- loss of H⁺ from the neutral complex [Ca(C$_{6}$H$_{6}$O$_{7}$)(H$_{2}$O)$_{5}$] to give [Ca(C$_{6}$H$_{5}$O$_{7}$)(H$_{2}$O)$_{5}$]⁻ in water, ligand, in any protonation state: citrate: LC-ωPBE-D3(BJ)/SMD//B3LYP-D4 with no outer waters and a literature proton hydration energy (remark: the same calculation in ωB97M-V/SMD missed its lab check; the method's mean absolute error on like measurements is 4.1 log units) acid dissociation constant (pKa) at 25 °C 8.6
- ionization of [Cr(NO$_{3}$)(H$_{2}$O)$_{5}$]²⁺ in water to H⁺ and the conjugate base [Cr(NO$_{3}$)(OH)(H$_{2}$O)$_{4}$]⁺, ligand, in any protonation state: nitrate: ωB97M-V/SMD//B3LYP-D4 with no outer waters and a literature proton hydration energy (remark: this method missed its lab check; the method's mean absolute error on like measurements is 4.1 log units; a structure keeps a stray imaginary mode) acid dissociation constant (pKa) at 25 °C -3.6, ΔG°_rxn(25 °C) -20.7 kJ mol⁻¹
- the aqueous equilibrium [TaO(C3H2O4)(OH)2(H2O)]⁻ ⇌ [TaO(C3H2O4)(OH)3]²⁻ + H⁺, ligand, in any protonation state: malonate: r²SCAN-D4/SMD//B3LYP-D4 with no outer waters and a literature proton hydration energy (remark: the same calculation in ωB97M-V/SMD missed its lab check; the method's mean absolute error on like measurements is 4.0 log units) acid dissociation constant (pKa) at 25 °C 8.2
- loss of H⁺ from the neutral complex [TaF$_{2}$(OH)$_{3}$(H$_{2}$O)] to give [TaOF$_{2}$(OH)$_{2}$(H$_{2}$O)]⁻ in water: LC-ωPBE-D3(BJ)/SMD//B3LYP-D4 with no outer waters and a literature proton hydration energy (remark: the same calculation in ωB97M-V/SMD missed its lab check; the method's mean absolute error on like measurements is 4.1 log units) acid dissociation constant (pKa) at 25 °C 5.0
- ionization of [Sc(C$_{2}$H$_{5}$NO$_{2}$)(OH)(H$_{2}$O)$_{4}$]²⁺ in water to H⁺ and the conjugate base [Sc(C$_{2}$H$_{4}$NO$_{2}$)(OH)(H$_{2}$O)$_{4}$]⁺, ligand, in any protonation state: glycinate: r²SCAN-D4/SMD//B3LYP-D4 with no outer waters and a literature proton hydration energy (remark: the same calculation in ωB97M-V/SMD missed its lab check; the method's mean absolute error on like measurements is 4.0 log units) acid dissociation constant (pKa) at 25 °C 4.4
- acid dissociation equilibrium [Ru(C$_{3}$H$_{4}$N$_{2}$)$_{2}$(H$_{2}$O)$_{4}$]³⁺ ⇌ [Ru(C$_{3}$H$_{4}$N$_{2}$)$_{2}$(OH)(H$_{2}$O)$_{3}$]²⁺ + H⁺ in water, ligand, in any protonation state: pyrazole: r²SCAN-D4/SMD//B3LYP-D4 with no outer waters and a literature proton hydration energy (remark: the same calculation in ωB97M-V/SMD missed its lab check; the method's mean absolute error on like measurements is 4.0 log units) acid dissociation constant (pKa) at 25 °C -6.2
- Y(C$_{2}$H$_{5}$O$_{7}$P$_{2}$)(H$_{2}$O)$_{6}$(aq) = Y(C$_{2}$H$_{4}$O$_{7}$P$_{2}$)(H$_{2}$O)$_{4}$⁻ + 2 H$_{2}$O + H⁺, ligand, in any protonation state: 1-hydroxyethane-1,1-diphosphonate: PBE0-D3(BJ)/SMD//B3LYP-D4 with no outer waters and a literature proton hydration energy (remark: the same calculation in ωB97M-V/SMD missed its lab check; the method's mean absolute error on like measurements is 4.1 log units) acid dissociation constant (pKa) at 25 °C 7.8